Calculations on Au in an interstitial position (Au_{i}) in 2H-MoSe2 (P63/mmc) with DD-RSH-CAM yield a nearest-neighbour distance dNN of Au (neighbour: Se), charge +1 of 2.34 Å.